HSE06+D3(BJ) gives the (V_N + F) complex near the h-BN/monolayer-MoS2 interface (1.8 Å into the h-BN from interface 1) (remark: one site in one model; includes a wider rearrangement of the stack; not checked against measurements) a ΔE_pass vs. F2 molecules, Fermi level at the monolayer MoS2 midgap (exothermic < 0) of -3.79 eV and a passivation reaction energy (negative if exothermic) from HF, releasing 1/2 H2 (Fermi level at mid-gap of monolayer MoS2) of -0.89 eV.
LC-ωPBE-D3(BJ)/SMD//B3LYP-D4 predicts that Si–N bond cleavage by H3PO4 together with H3O⁺ in the silicon nitride cluster model Si(NHSiH3)(NH2)2-NH2 in aqueous solution (1 M pre-complexed etchant, +3 explicit H2O, associative route, alternative to the lowest route found) (remark: this method missed its lab check; ωB97M-V's Si-N barriers are far below those from measured etch rates) has a Gibbs free energy barrier at 25 °C (largest rise from the reactants or any preceding minimum) of 46.1 kJ mol⁻¹.
harmonic transition-state theory on optB88-vdW//rev-vdW-DF2 gives hydrogen abstraction from HCOOH* by iPr-amd* yielding HCOO* and HiPr-amd* on the (0001) surface of cobalt (HiPr-amd: N,N'-diisopropylacetamidine, iPr-amd: N,N'-diisopropylacetamidinate) (remark: the same calculation in rev-vdW-DF2 missed its lab check on barriers) a log10(kf/s⁻¹) at 200 °C, per site at unit coverages of 9.2, a log10(kf/s⁻¹) at 300 °C, per site at unit coverages of 9.7, a log10(kf/s⁻¹) at 400 °C, per site at unit coverages of 10.0 and a log10 of the reverse rate coefficient in s⁻¹ per surface site at 300 °C, for unit coverages of the reacting species of 7.1.
HSE06 on r²SCAN geometries predicts that SiGe (space group F-43m) doped with Zn to 1.5×10²¹ cm⁻³ (6.25% substitution of Si) (ordered alloy supercell, periodic charge-neutral doping, pristine r2SCAN lattice constants, SOC not included) (remark: not checked against measurements) has a M_rms·V_cell for dopant scattering of holes (q = 0.80 Å⁻¹, states 0.36 eV from Ev) of 190 eV Å³.
rev-vdW-DF2 gives an ordered monolayer of the alcohol C10H5F17O (R-OH → RO* + H*, R = 1H,1H,2H,2H-perfluorodecyl, H* on a surface anion) on bare monoclinic ZrO2(001) (2.48 molecules per nm², 2 per cell) (remark: this kind of calculation missed its lab check; such changes were mostly too negative; the surface may rebuild to a lower form) a coating-induced vacuum level shift without band bending of -0.47 eV.
r²SCAN on HSE06 geometries predicts that Ga(Si)–Cu(i) in α-quartz SiO2 (#154) (charge -1, spin 1/2, about C1 symmetry, nucleus: O with 1 Si at 1.60 Å, 1 Ga at 1.85 Å and 1 Cu at 1.96 Å, 1.96 Å from the atom with the most spin) (remark: this charge is never the stable one) has a N↑ − N↓ in the atom's Voronoi cell of 0.030 electrons.
HSE gives an O vacancy near the interface of Al2O3 on SiO2 on Si(001) (2.2 Å into amorphous SiO2 from interface 3 (second SiO2/Al2O3 interface), site bonded to 1 Al and 1 Si) (remark: one site in one model; one charge is only metastable; this method missed its lab check; includes rebonding) a ΔQ (+2/0) of 13.7 amu^½ Å.
PBEsol on HSE06 geometries gives Cl(O)–N(O) in beta-Ga2O3 (charge +1, spin 1/2, on the O site with 3 Ga at a mean 1.91 Å and the O site with 3 Ga at a mean 1.87 Å, about C1 symmetry, nucleus: Ga with 1 N at 1.93 Å, 4 O at 1.93 to 2.12 Å and 1 Cl at 2.41 Å, 1.93 Å from the atom with the most spin) a ⁶⁹Ga nuclear quadrupole coupling eQV_zz/h of -29.3 MHz and a N↑ − N↓ in the atom's Voronoi cell of -0.003 electrons.
HSE06-D3(BJ) on r²SCAN+rVV10 geometries predicts that the PtSe2/In2Te3 heterobilayer with polar α-In2Se3-type In2Te3 (2×2/(√3×√3)R30°, strained polar layer, change when its dipole is switched from away from PtSe2 to toward it) (remark: not checked against measurements) has a ΔE/A of 1.50 meV/Å² and a change in the vacuum electrostatic potential offset V_top − V_bottom of 2.038 V.
ωB97M-V/SMD//B3LYP-D4 with no outer waters gives the aqueous conversion of [MoO(SO4)(OH)(H2O)3] (distorted octahedral, doublet, ligand bound by 1 sulfuryl O) to [MoO(SO4)(OH)(H2O)2] (octahedral, doublet, ligand bound by 2 sulfuryl O) (balanced by liquid water; ligand, in any protonation state: sulfate) (remark: not checked against measurements) a standard Gibbs energy change (ΔG°, 25 °C) of 3.3 kJ mol⁻¹.
RPBE gives adsorbed PH3 on clean RuO2(110) (0.85 intact molecules per nm²) (remark: the slab's magnetism is unchecked; at best metastable, as a reacted form is lower in r2SCAN+rVV10) a closest bonding distance of adsorbate P to surface Ru of 2.38 Å.
binary-encounter-Bethe (BEB) theory on G0W0 levels//ωB97X-D3(BJ) predicts that gaseous AlH3(NCMe) (name: (acetonitrile)trihydridoaluminium) (remark: not checked against measurements) has a total electron impact ionisation cross-section at 70 eV of 10.9 Å², a total electron impact ionisation cross-section at 100 eV of 10.3 Å², a total electron impact ionisation cross-section at 200 eV of 7.91 Å², a total electron impact ionisation cross-section at 500 eV of 4.53 Å² and a total electron impact ionisation cross-section at 1000 eV of 2.72 Å².